DFT results

| Formula | Case | Theory | Remark | Result |
|---|---|---|---|---|
| one Pt-for-Al substitution 1.1 Å deep in Al3Ta(110) with Al termination | - | RPBE on rescaled rev-vdW-DF2 geometries | the same calculation in rev-vdW-DF2 missed its lab check on pure metals | substitutional energy of Pt at the Al site (μ_Pt and μ_Al from the pure solids) -0.71 eV; energy of the impurity at this site relative to the same kind of site 4.0 Å deep (negative means more stable here) -0.65 eV |
| Mo in place of one Si atom 4.9 Å below the Ni/Si-terminated NiSi(111) surface | axes b < a < c | rev-vdW-DF2 | this method missed its lab check on pure metals | substitutional energy of Mo at the Si site (μ_Mo and μ_Si from the pure solids) 2.67 eV |
| Ag in place of one Pd atom 4.5 Å below the Pd(111) surface | - | rev-vdW-DF2 | this method missed its lab check on pure metals | substitutional energy of Ag at the Pd site (μ_Ag and μ_Pd from the pure solids) -0.02 eV |
| Sb_Ir in the first atomic plane of stepped Ir(211) | - | RPBE on rescaled rev-vdW-DF2 geometries | the same calculation in rev-vdW-DF2 missed its lab check on pure metals | substitution energy of Sb for Ir (Sb referenced to gas-phase SbH3 minus 3/2 H2, Ir to solid Ir) -3.15 eV; energy of the impurity at this site relative to the same kind of site 4.6 Å deep (negative means more stable here) -3.57 eV |
| substitutional Br at the Ir site 3.5 Å below the Si-terminated IrSi(011) surface | unit cell with b < a < c | RPBE on rescaled rev-vdW-DF2 geometries | the same calculation in rev-vdW-DF2 missed its lab check on pure metals; a whole plane shifted sideways, so it may depend on the slab's size; metastable, as a structure with a displaced host atom lies lower | substitution energy of Br for Ir (Br referenced to gas-phase HBr minus ½ H2, Ir to solid Ir) 4.53 eV |
| Cu(100) with one top-layer Cu atom replaced by P | - | RPBE on rescaled rev-vdW-DF2 geometries | the same calculation in rev-vdW-DF2 missed its lab check on pure metals | substitution energy of P for Cu (P referenced to gas-phase PH3 minus 3/2 H2, Cu to solid Cu) -0.37 eV; energy of the impurity at this site relative to the same kind of site 5.4 Å deep (negative means more stable here) -0.65 eV |
| substitutional Sn at the Al site 2.7 Å below the Al-terminated γ-TiAl(110) surface | reference cell for Miller indices: 4 atoms | RPBE on rescaled rev-vdW-DF2 geometries | the same calculation in rev-vdW-DF2 missed its lab check on pure metals | energy to substitute tin for aluminum, with solid α-tin and solid aluminum as reservoirs 0.41 eV; energy of the impurity at this site relative to the same kind of site 5.5 Å deep (negative means more stable here) 0.00 eV |
| Pt in place of one Ti atom 4.5 Å below the Ti(0001) surface | - | r²SCAN+rVV10 on rescaled rev-vdW-DF2 geometries | the same calculation in rev-vdW-DF2 missed its lab check on pure metals; magnetic, but relaxed without spin | substitutional energy of Pt at the Ti site (μ_Pt and μ_Ti from the pure solids) -1.91 eV |
| B in place of one Si atom 6.1 Å below the Si-terminated CoSi2(111) surface | - | r²SCAN+rVV10 on rescaled rev-vdW-DF2 geometries | the same calculation in rev-vdW-DF2 missed its lab check on pure metals; the thin clean slab is slightly more stable with its upper planes slid; a whole plane shifted sideways, so it may depend on the slab's size | substitution energy of B for Si (B referenced to gas-phase BH3 minus 3/2 H2, Si to solid Si) 0.61 eV |
| one tantalum atom incorporated on the cobalt sublattice of CoSi at 3.0 Å below the Co/Si-terminated (100) face | - | RPBE on rescaled rev-vdW-DF2 geometries | the same calculation in rev-vdW-DF2 missed its lab check on pure metals; the clean slab may be magnetic | substitution energy of Ta for Co relative to solid Ta and ferromagnetic bulk Co 1.98 eV |
| one Sn-for-Si substitution 3.1 Å deep in PtSi(011) with Si termination | unit cell with b < a < c | r²SCAN+rVV10 on rescaled rev-vdW-DF2 geometries | the same calculation in rev-vdW-DF2 missed its lab check on pure metals | energy to substitute tin for silicon, with solid α-tin and solid silicon as reservoirs 0.91 eV; energy of the impurity at this site relative to the same kind of site 5.1 Å deep (negative means more stable here) -0.03 eV |
| one P-for-Al substitution 5.4 Å deep in Al3Ti(110) with Al termination | - | BEEF-vdW on rescaled rev-vdW-DF2 geometries | the same calculation in rev-vdW-DF2 missed its lab check on pure metals | substitution energy of P for Al (P referenced to gas-phase PH3 minus 3/2 H2, Al to solid Al) -0.38 eV |
| substitutional Ga at the Rh site 4.3 Å below the Al/Rh-terminated RhAl(110) surface | - | BEEF-vdW on rescaled rev-vdW-DF2 geometries | the same calculation in rev-vdW-DF2 missed its lab check on pure metals | substitution energy of Ga for Rh (Ga referenced to gas-phase GaH3 minus 3/2 H2, Rh to solid Rh) 1.70 eV |
| Br in place of one W atom 5.1 Å below the Si-terminated tetragonal WSi2(112) surface | - | RPBE on rescaled rev-vdW-DF2 geometries | the same calculation in rev-vdW-DF2 missed its lab check on pure metals; metastable, as a structure with a displaced host atom lies lower | substitution energy of Br for W (Br referenced to gas-phase HBr minus ½ H2, W to solid W) 7.34 eV |
| P in place of one Si atom 4.1 Å below the Si-terminated NbSi2(10-12) surface | - | rev-vdW-DF2 | this method missed its lab check on pure metals | substitution energy of P for Si (P referenced to gas-phase PH3 minus 3/2 H2, Si to solid Si) -0.56 eV |
| Li substituting for Ta in amorphous Ta2N | averaged over the different sites | r2SCAN | not checked against measurements; a learned potential made the glass | substitutional defect formation energy (bulk Li and bulk Ta reservoirs) 0.41 eV |